- the Σ7 (111) twist grain boundary in fcc Cu: r²SCAN (remark: not checked against measurements) work of separation 2.72 J m⁻²
- self-standing TiO2(100) film of 6 cationic layers derived from the bulk brookite structure, HF adsorbed on both surfaces at 3 per 28 Å² each, indexed to lattice parameters 9.2, 5.4 and 5.1 Å: one-shot HSE06 on r2SCAN+rVV10 orbitals and geometries (remark: not checked against measurements) E_surf (mean of both faces, relative to the crystal and free HF at 0 K) -1.02 J m⁻², reaction energy per HF taken up by the bare film (negative if exothermic) -1.158 eV
- amorphous Al2O3 with a surface OH density of 7.2 nm⁻², surface O atom (bonded to H, and to Si of the adsorbate; donating an H bond to O; 1.2 Å below the adsorbate-free surface's top heavy atom) beside reacted SiH2 (turned into H3OSi (with OH from the slab, on Al)), surface coverage 0.90 nm⁻²: PBEsol ΔSCF on r2SCAN+rVV10 geometries (remark: its lab check passed, but had no case like this; one small patch, and a learned potential made the glass; the surface is metastable, as it has a lower form; other products may be lower) O 1s XPS binding energy referred to the vacuum level of the surface before adsorption and calibrated to a single measured peak 537.02 eV, O 1s binding energy shift relative to the substrate peak 0.98 eV
- an O vacancy near the interface of amorphous HfO2 on amorphous InGa3Zn2O8, 1.7 Å into the amorphous InGa3Zn2O8 from interface 2, at a site bonded to 2 Ga + 1 In + 1 Zn: HSE06 (remark: one site in one model; this method missed its lab check) Fermi-contact term A_iso for In-115, atom of highest spin density, q = +1 5812.4 MHz
- the reaction cyclo[C(CH2CH3)(SiH)CHCHCHCH]* → (EtCp)* + SiH* on Si-terminated CoSi2(111): rev-vdW-DF2 (remark: the barrier may be too low, as DFT didn't follow the whole path) TS C···Si distance (bond cleavage) 2.57 Å, imaginary frequency of the transition state (magnitude, rigid slab) 105 cm-1, net charge on the adsorbate at the saddle point (Bader partitioning) -0.26 e, ZPE correction to the forward barrier -0.03 eV
- 4-layer stack of H-MoTe2 in AbA BcB CaC AbA stacking, stacking listed bottom to top, anions in uppercase: r2SCAN+rVV10 (remark: not checked against measurements) VB edge position at Γ relative to E_vac on the upper side -5.063 eV, share of the VBM partial charge density in layer 1 from the bottom 2 %, share of the VBM partial charge density in layer 2 from the bottom 21 %, share of the VBM partial charge density in layer 3 from the bottom 53 %, share of the VBM partial charge density in layer 4 from the bottom 24 %, E_CBM at wave vector 0.60 × ΓK w.r.t. the vacuum above the top surface -4.056 eV
- C-doped asymmetric Σ75 (3 -4 0)/(2 -11 10) grain boundary (52.2°) in CsCl-type NiAl, lowest-energy configuration found, 4.88 solute atoms/nm²: RPBE (remark: not checked against measurements; the solute changed the boundary's structure; a lower structure may exist) average ΔE_seg per solute relative to the lowest-energy bulk site in NiAl (negative values favor segregation) -1.69 eV
- non-crystalline In–Ga–Zn oxide with [In]:[Ga]:[Zn] = 3:1:2, O atom (neighbours Ga at 1.80 Å (which has 4 O), Zn at 1.89 Å (3 O), Zn at 2.05 Å (4 O); 2.66 Å from the defect) at an O vacancy holding two H (charge +1; as two H on metals; the missing O was bonded to 2 In, 1 Ga and 1 Zn; nearest metals In at 2.1 Å, In at 2.1 Å, Ga at 2.3 Å, Zn at 2.8 Å and Ga at 3.3 Å): HSE06 on r2SCAN geometries (remark: a learned potential made the glass; this form is never the stable one in HSE06) atomic s spin population ρ_s in the PAW sphere 0.003 electrons, on-site p spin magnetisation within the PAW radius 0.089 electrons